- Ca$_2$N$_2$I (C2/c, monoclinic), (010) facet, 8.1 Å film: HSE06 hybrid DFT (remark: doubtful: this k-mesh is coarse for a metal) electron affinity (EA) 1.9 eV
- CsCuF$_3$ (I4/mcm, tetragonal), neutral point defect Va$_{\mathrm{F}}$ (6-fold site), 30-atom cell: DFT-LDA DOS within ~0.4 eV of E$_F$ 0.250 states/eV per atom
- CaLa$_2$Ni$_4$Ga$_2$ (C2/m, monoclinic): BEEF-vdW DOS within ~0.2 eV of E$_F$ 0.659 states/eV per atom
- NbVAl2 (P4/mmm): HSE06 hybrid DFT formation energy from the elements -0.4 eV per atom
- RuIn$_2$ (P4/mmm, tetragonal), point defect Ag$_{\mathrm{In}}$, 1 in 16: r2SCAN meta-GGA substitution energy E$_{sub}$ 0.9 eV
- MgY2ZnCd3 (Cm): DFT (PBEsol) calculated bandgap energy 0.0 eV
- Ca$_5$Cu$_2$In (Fmmm, orthorhombic), point defect Ga$_{\mathrm{In}}$, 1 in 4: HSE06 hybrid DFT DOS within ~0.4 eV of E$_F$ 0.517 states/eV per atom
- Ru$_3$Ir$_2$Ni (P3m1, trigonal), (11$\bar{2}$0) facet, 6.7 Å film: r2SCAN meta-GGA vacuum work function 4.6 eV